Calculated properties

zinc blende AlN with Be on 8.33% of the cation sites and Si on 8.33% of the cation sites, stress-free, one quasi-random Al40Be4Si4N48 cell | HSE06 on r2SCAN+rVV10 geometries (remark: this method missed its lab check) | computed band-gap energy (counting any defect levels) 4.0 eV
wurtzite-structure AlN containing 16.7 at.% zinc and 16.7 at.% silicon relative to total cations, (0001) thin film, -2% epitaxial strain, one Al32Zn8Si8N48 SQS supercell, lowest unconstrained path found for ferroelectric switching of 48 f.u. | HSE06 on r2SCAN+rVV10 geometries | computed band-gap energy (at the transition state) 3.8 eV
wurtzite-structure AlN containing 8.33 at.% strontium and 8.33 at.% zirconium relative to total cations, fully relaxed Al40Sr4Zr4N48 supercell, one special quasi-random structure | HSE06 on r2SCAN+rVV10 geometries (remark: this method missed its lab check) | computed band-gap energy (counting any defect levels) 3.3 eV
polar orthorhombic (Pca21) HfO2 with Nd on 6.25% of the cation sites and compensating vacancies on 1.56% of the O sites, (001) film at -2% biaxial strain, one quasi-random Hf30Nd2O63 cell, uniform polarization reversal through the tetragonal structure | HSE06 on r2SCAN+rVV10 geometries (remark: the tetragonal structure is distorted; 4f levels left out) | computed band-gap energy (at the transition state) 5.8 eV
wz-Zn0.67Mg0.33O with Sc and compensating vacancies on 8.33% and 4.17% of the cation lattice sites, respectively, cell relaxed to zero stress, single Zn26Mg16Sc4O48 SQS, lowest-energy polarization inversion path found with no imposed uniformity, 48 f.u. | HSE06 on r2SCAN+rVV10 geometries | computed band-gap energy (at the transition state) 3.2 eV
perovskite phase of LaLuO3, +2% biaxial strain in the (110) film plane, Pnma symmetry | HSE06 on r2SCAN+rVV10 geometries (remark: not checked against measurements; 4f levels left out) | computed band-gap energy 6.6 eV
barium and tungsten co-doped HfO2, monoclinic P21/c polymorph, 6.25% and 6.25% of cation sites respectively, fully relaxed Hf28Ba2W2O64 supercell, one special quasi-random structure | HSE06 hybrid DFT (remark: not checked against measurements) | computed band-gap energy (counting any defect levels) 4.2 eV
wz-Zn0.67Mg0.33O with In and compensating vacancies on 4.17% and 2.08% of the cation lattice sites, respectively, fully relaxed Zn29Mg16In2O48 supercell, one special quasi-random structure | r2SCAN meta-GGA (remark: the same calculation in HSE06 missed its lab check) | computed band-gap energy (counting any defect levels) 1.7 eV